Computed values

gaseous Nb(O)H, name: hydridooxoniobium; ωB97X-D3(BJ); r(Nb-O): 1.673 Å; r(Nb-H): 1.788 Å; angle H-Nb-O: 107 °
gaseous c-C4F6, name: hexafluorocyclobutene; ωB97X-D3(BJ); lowest net atomic charge on F from Hirshfeld population analysis: -0.07 e; maximum Hirshfeld partial charge among the F atoms: -0.03 e; lowest net atomic charge on C from Hirshfeld population analysis: 0.05 e; maximum Hirshfeld partial charge among the C atoms: 0.12 e
La on Hf's site in a stack of monoclinic HfO2(010) between TiN(001) electrodes, 2.8 Å from the electrode's outer plane at interface 1, at a site bonded to 7 O, 9.4×10¹³ per cm²; GGA-PBEsol (remark: one site in one model; not checked against measurements); ΔE_form (Fermi level of the electrode, dhcp La and hcp Hf reference phases): -0.28 eV
4H-SiC (space group P63mc), interstitial H, 4H polytype, charge 0, spin 1/2, about C3v symmetry, nucleus: Si with 4 C at 1.88 to 1.89 Å, 3.95 Å from the atom with the most spin, mean of 3 alike; DD-PBE0 on HSE06 geometries (remark: this charge is never the stable one; the isotropic part lacks core polarization); isotropic part of the ²⁹Si hyperfine tensor: -29.5 MHz; axial component b of the ²⁹Si hyperfine tensor (A∥ = a + 2b): -3.41 MHz
O at a Σ = 13 (510)[001] symmetric tilt GB in body-centred cubic Mo, solute coverage of one atom per 0.76 nm²; GGA-PBEsol (remark: only its sign in r2SCAN was checked against measurements); Rice-Wang change in cleavage work per impurity atom (negative when embrittling), impurity at its minimum-energy site on either cleaved surface: -1.60 eV
otherwise clean Si0.75Ge0.25(001)-(2×1) strained to the Si lattice constant (−1.0%), reaction Cl* + H* → HCl(g) (recombinative desorption) at neighbouring atoms of two dimers in one row (Si-Cl and Ge-H), lateral cell area of 2.36 nm²; RPBE//r2SCAN+rVV10 (remark: r2SCAN+rVV10 missed its lab check on barriers; no saddle was found; one random arrangement of the alloy); activation energy: 1.51 eV
Cd3 In1 (space group Pm-3m); r2SCAN + spin-orbit coupling (remark: not checked against measurements; the lattice has imaginary phonons at 295 K in one or more functionals); Sharvin conductance per unit area through the (001) plane: 0.875 ×10¹⁵ S/m²; Sharvin conductance per unit area through the (110) plane: 0.868 ×10¹⁵ S/m²; Sharvin conductance per unit area through the (111) plane: 0.856 ×10¹⁵ S/m²; direction-averaged specific Sharvin conductance: 0.865 ×10¹⁵ S/m²
monoclinic zirconia (space group P21/c), titanium replacing zirconium (Ti_Zr), charge -2, spin 1, about C1 symmetry, nucleus: O with 3 Zr at 2.12 to 2.18 Å and 1 Ti at 2.35 Å, 2.35 Å from the atom with the most spin; r2SCAN on HSE06 geometries (remark: in a test radical the isotropic part was over 25% off the all-electron value); isotropic hyperfine interaction with the oxygen-17 nucleus: -0.65 MHz; ¹⁷O dipolar hyperfine coupling T (A∥ = a_iso + 2T): 0.80 MHz
pentamolybdenum trisilicide (space group I4/mcm), (101) surface, outer planes as cut: Mo/MoSi/Mo/Si at depths of 0.0/0.1/0.2/0.5 Å, axes: 9.7 × 9.7 × 4.9 Å; optB88-vdW//rev-vdW-DF2 (remark: not checked against measurements); work function Φ: 4.38 eV
interstitial O in amorphous In-Ga-Zn-O with an In:Ga:Zn atomic ratio of 3:1:2, at a site where it rests at charge 0 as a peroxide ion, with O bonded to Ga at 1.95 Å, Zn at 2.38 Å, and O bonded to Zn at 1.98 Å, In at 2.40 Å, In at 2.50 Å, Fermi level at the conduction band minimum, against ½O2; DD-PBE0 (remark: a learned potential made the glass; not checked against measurements, and a related check on crystals missed; one site in one model; includes a lasting rearrangement of the glass); E^f (q = -2): -1.44 eV
zinc-blende SiGe (space group F-43m), interstitial Cu, an ordered alloy, charge 0, spin 1/2, about Td symmetry, nucleus: Si with 4 Ge at 2.40 Å, 7.21 Å from the atom with the most spin, mean of 4 alike; r2SCAN on HSE06 geometries (remark: probably depends on the cell's size; rough, as it's sensitive to the k-mesh; the isotropic part lacks core polarization); isotropic part of the ²⁹Si hyperfine tensor: -9.11 MHz; axial component b of the ²⁹Si hyperfine tensor (A∥ = a + 2b): -0.10 MHz
rutile TiO2 with 1 Ti replaced by Pb and 2 interstitial hydrogen in a supercell of 8 formula units, lowest-energy configuration found, relaxed at zero stress, space group Cm, ideal rutile axes a ≤ b, single domain, clamped, 0 K; GGA-PBEsol (remark: the same calculation in r2SCAN+rVV10 missed its lab check; undoped rutile TiO2 comes out much too soft); differential permittivity along b averaged over fields from −1 to +1 MV/cm: 43.7; polarisation response to a 1 MV/cm field along b, in the less polarisable sense: 3.69 μC/cm2; energy storage density at 1 MV/cm along b, in the stiffer direction: 1.81 J/cm³; P_ind along b at 1 MV/cm (softer field polarity): 3.88 μC/cm2; Wst (1 MV/cm, E ∥ b, softer sense): 1.95 J/cm³